Computed values

r2SCAN gives Cd3(BO3)2 (cadmium orthoborate) (Pnnm) a Pugh's ductility index (B/G) of 3.04, a vl of 5.61 km/s, a vt of 2.68 km/s, an average sound velocity of 3.02 km/s, a Debye temperature (ΘD) of 395 K and a minimum lattice thermal conductivity κ_min of 1.2 W/(m·K). r2SCAN predicts that AuNiF (Cmc21) (remark: metallic, and in good metals electrons carry most of the heat) has a Pugh's ductility index (B/G) of 2.23, a vl of 3.56 km/s, a vt of 1.88 km/s, an average sound velocity of 2.11 km/s, a Debye temperature (ΘD) of 256 K and a minimum lattice thermal conductivity κ_min of 0.68 W/(m·K). r2SCAN predicts that Ir3Mg (Imm2) (remark: metallic, and in good metals electrons carry most of the heat) has a Pugh's ductility index (B/G) of 1.98, a vl of 5.11 km/s, a vt of 2.81 km/s, an average sound velocity of 3.13 km/s, a Debye temperature (ΘD) of 383 K and a minimum lattice thermal conductivity κ_min of 1.0 W/(m·K). r2SCAN+rVV10 predicts that Sr6Bi2ON (Fm-3m) (remark: metallic, and in good metals electrons carry most of the heat) has a Pugh's ductility index (B/G) of 1.43, a vl of 3.92 km/s, a vt of 2.35 km/s, an average sound velocity of 2.60 km/s, a Debye temperature (ΘD) of 257 K and a minimum lattice thermal conductivity κ_min of 0.53 W/(m·K). r2SCAN+U predicts that NpFeSr2O6 (P21/c) has a Pugh's ductility index (B/G) of 2.48, a vl of 5.25 km/s, a vt of 2.69 km/s, an average sound velocity of 3.01 km/s, a Debye temperature (ΘD) of 374 K and a minimum lattice thermal conductivity κ_min of 1.0 W/(m·K). r2SCAN predicts that Ca2AgTeO6 (P1) has a Pugh's ductility index (B/G) of 2.72, a vl of 5.43 km/s, a vt of 2.70 km/s, an average sound velocity of 3.03 km/s, a Debye temperature (ΘD) of 381 K and a minimum lattice thermal conductivity κ_min of 1.1 W/(m·K). r2SCAN gives Cu2Li2NaO4 (C2/m) a Pugh's ductility index (B/G) of 1.76, a vl of 5.83 km/s, a vt of 3.31 km/s, an average sound velocity of 3.68 km/s, a Debye temperature (ΘD) of 502 K and a minimum lattice thermal conductivity κ_min of 1.4 W/(m·K). r2SCAN predicts that ThCrS3 (Pnma) has a Pugh's ductility index (B/G) of 2.03, a vl of 4.66 km/s, a vt of 2.54 km/s, an average sound velocity of 2.84 km/s, a Debye temperature (ΘD) of 307 K and a minimum lattice thermal conductivity κ_min of 0.72 W/(m·K).